ScYAuAg (space group F-43m, no. 216); rSCAN; density of states within about 0.2 eV of the Fermi level: 0.636 states/eV per atom; mean Fermi velocity: 4.608 10⁵ m/s
AuSn (space group P6/mmm, no. 191), lattice fixed to that of CuSn; HSE06 (remark: doubtful); density of states within about 0.2 eV of the Fermi level: 0.303 states/eV per atom
HfTiGe<sub>2</sub>Si<sub>2</sub> (space group C2, no. 5); PBEsol; density of states within about 0.2 eV of the Fermi level: 0.340 states/eV per atom; shear modulus (Hill average): 98.97 GPa; Young's modulus (Hill average): 239.2 GPa; Drude plasma energy (mean over directions): 5.300 eV; resistivity times mean free path, ρλ (mean over directions): 12.67 10⁻¹⁶ Ω m²; Poisson's ratio (Hill average): 0.208
ZrNi5 (space group Cmmm), +0.8% uniaxial strain along [010]; HSE06; density of states within about 0.2 eV of the Fermi level: 0.385 states/eV per atom; energy relative to the unstrained cell: 0.322 meV/atom; uniaxial stress, positive in tension: 1.092 GPa
V2Pd (space group P4/nmm), at 4 GPa; LDA; density of states within about 0.2 eV of the Fermi level: 0.837 states/eV per atom
Ta<sub>2</sub>WV (space group P4/mmm, no. 123); HISS+SOC; density of states within about 0.2 eV of the Fermi level: 0.940 states/eV per atom; mean Fermi velocity: 4.693 10⁵ m/s
Co<sub>2</sub>IrSi<sub>3</sub> (space group P4/mmm, no. 123); r2SCAN; density of states within about 0.2 eV of the Fermi level: 0.629 states/eV per atom
IrIn<sub>2</sub> (space group Fm-3m, no. 225); HSE06; density of states within about 0.2 eV of the Fermi level: 0.423 states/eV per atom; mean Fermi velocity: 9.858 10⁵ m/s
Ta<sub>3</sub>NbW<sub>2</sub>Ru<sub>2</sub> (space group Pmm2, no. 25); r2SCAN+rVV10; density of states within about 0.2 eV of the Fermi level: 0.364 states/eV per atom
Pd<sub>2</sub>Cu<sub>2</sub>InSn (space group I4mm, no. 107), +1.6% biaxial (110) strain at constant perpendicular cell length; r2SCAN; density of states within about 0.2 eV of the Fermi level: 0.381 states/eV per atom; energy relative to the unstrained cell: 6.932 meV/atom; mean in-plane stress, positive in tension: 3.973 GPa
ordered Sn<sub>0.2</sub>Ge<sub>0.8</sub> (space group Imma, no. 74), under biaxial strain of +1.2% in the (100) plane; r2SCAN; density of states within about 0.2 eV of the Fermi level: 0.042 states/eV per atom; energy relative to the unstrained cell: 2.966 meV/atom; mean in-plane stress, positive in tension: 1.547 GPa
scandium iridium rhodium silicide ScIrRhSi₂ (space group I4̄m2, tetragonal); r2SCAN-L; density of states within about 0.2 eV of the Fermi level: 0.401 states/eV per atom